Computed values

r2SCAN+rVV10 run on Ir(111) with a (2×2) O adlayer at quarter-monolayer coverage in fcc hollows, band of the bend of CH bonded to two C and Ir (the 6th highest in wavenumber of 6 such; 3 modes per cell) at the reacting site after the step RuCp2 → Ru(C5H5)* + C5H5*, cell area 1.0 nm² (remark: such values missed their lab check in r2SCAN+rVV10; the product may have lower forms) finished: lower end of the band's harmonic frequency range = 851 cm^-1, ν̃_harm of the band's highest-wavenumber component = 873 cm^-1
harmonic transition-state theory on rev-vdW-DF2 run on the reaction (EtCp)* → cyclo[C(CH2CH2)CHCHCHCH]* + H* on Al/Ru-terminated RuAl(110) (remark: this method missed its lab check on barriers) finished: base-10 logarithm of the forward reaction rate constant in s⁻¹ at 200 °C = 8.4, base-10 logarithm of the forward reaction rate constant in s⁻¹ at 300 °C = 9.1, base-10 logarithm of the forward reaction rate constant in s⁻¹ at 400 °C = 9.6, log10 of the site-normalized backward rate constant in s⁻¹ at unit coverages, 300 °C = 6.2
r²SCAN run on antipolar orthorhombic (Pbca) HfO2 with Ce on 12.5% of the cation sites, clamped to the polar phase's (111) plane at +2% biaxial strain, in its own lowest orientation, one quasi-random Hf28Ce4O64 cell (remark: not checked against measurements) finished: calculated E_gap (counting any defect levels) = 2.20 eV
rev-vdW-DF2//r2SCAN+rVV10 run on otherwise adsorbate-free Ge(001)-(2×1), reaction Al(CH3)2* → AlCH3* + CH3* (decomposition of an adsorbed fragment; the group's CH3 moves to a surface Ge atom that is three or more bonds from its site, and its Al atom bonds to a surface Ge atom that is bonded to its site) at neighbouring atoms of two dimers in one row (Ge-Al(CH3)2 and Ge-CH3), 2.56 nm² surface cell (remark: not checked against measurements; the initial surface has a lower form; the surface rearranged as it relaxed) finished: ΔE_r to the product at the lowest-energy site found = -0.31 eV
r²SCAN run on palladium monosilicide (space group Pnma), MnP-type cell with c > a > b, [010] shear loading on (101), otherwise stress-free finished: minimum acoustic wave modulus ρv_min² (14% shear strain) = 7.4 GPa
GGA-PBEsol run on a 5-atom Sn cluster on α-cristobalite SiO2(101) with 2.4 OSiMe3 and 2.4 OH per nm², lowest form found, unreacted with the surface (remark: the same calculation in r2SCAN+rVV10 missed its lab check; may include a change of the surface itself; the program warned about an electronic state; a cluster changed between flat and heaped in this method; the flat form isn't level) finished: binding energy per atom relative to free atoms (positive = bound) = 2.73 eV
r2SCAN molecular dynamics run on antimony telluride, recoil event initiated on the tellurium sublattice, Bi2Te3-type, 3 Sb nearest neighbours, 140 atoms, 0 K, lattice fixed at r2SCAN+rVV10, PKA launched about 3° off [11-20], 42° away from a bonded neighbour, passing 0.2 Å from the Te atom lying 4.3 Å ahead (remark: not checked against measurements) finished: total formation energy of the relaxed defects left by a recoil of 8.29 eV = 2.28 eV, total formation energy of the relaxed defects left by a recoil of 11.9 eV = 2.28 eV, total formation energy of the relaxed defects left by a recoil of 13.1 eV = 3.37 eV, total formation energy of the relaxed defects left by a recoil of 14.3 eV = 3.34 eV
LC-ωPBE-D3(BJ)/SMD//B3LYP-D4 run on aqueous cleavage of the Si-O bond of Si-OH at a corner of the cube Si8O12, whose other corners bear H (a cluster model of SiO2) by F⁻, 3 added explicit waters, c(etchant) = 1 mol/L, along the associative path (remark: this method missed its lab check; the change with temperature is unreliable) finished: log10 of the Eyring rate constant per bond (s⁻¹) at 80 °C and 1 M etchant = -6.7
PBEsol ΔSCF on r2SCAN+rVV10 geometries run on (2×2)-O/Ru(0001) (0.25 ML, hcp hollow), Cl atom (bonded to P; one of 3 alike) of intact adsorbed PCl3, surface concentration Γ = 0.99 nm⁻² (remark: not checked against measurements; at best metastable, as a reacted form is lower) finished: Cl 2p3/2 binding energy shift relative to Cl bonded to P in gas-phase PCl3 (work function of the adsorbate-free surface added) = -2.07 eV
ωB97M-V/SMD//B3LYP-D4 with 12 explicit outer waters and a learned potential's vibrations run on the aqueous conversion of [Ta(C3H2O4)(C3H3O4)(OH)3]⁻ (octahedral, singlet, ligand bound by 3 carboxyl O, protonated at carboxyl O) to [Ta(C3H2O4)2(OH)2]⁻ (octahedral, singlet, ligand bound by 4 carboxyl O), balanced by liquid water; ligand, in any protonation state: malonate (remark: not checked against measurements; unsure by about 10 kJ/mol) finished: standard free energy change ΔG° at 25 °C = 9.0 kJ mol⁻¹
HISS run on an O vacancy near the interface of amorphous La2O3 on amorphous HfO2, 2.3 Å into the amorphous HfO2 from interface 1, at a site bonded to 3 Hf (remark: one site in one model; not converged with the cell's size; a lower structure may be missing; the same calculation in HSE06 missed its lab check) finished: effective correlation energy U_eff at charge state +1 = 0.37 eV
harmonic transition-state theory on RPBE//rev-vdW-DF2 run on the reaction cyclo[C(CH2CH3)(SiCl3)CHCHCHCH]* → cyclo[C(CH2CH3)(SiCl2)CHCHCHCH]* + Cl* on Ni/Si-terminated NiSi(010) (axes b < a < c) (remark: may include a sideways shift of the top layer, which this method favours) finished: base-10 logarithm of the forward reaction rate constant in s⁻¹ at 200 °C = -4.3, base-10 logarithm of the forward reaction rate constant in s⁻¹ at 300 °C = -1.3, base-10 logarithm of the forward reaction rate constant in s⁻¹ at 400 °C = 0.9, log10 of the site-normalized backward rate constant in s⁻¹ at unit coverages, 300 °C = -9.7, log10 of the reaction probability per incident gas molecule at 300 °C = -17.9